Within LDA, AlInN$_4$Sc$_2$ (Cmmm) is found to have a formation energy of -1.68 eV per atom.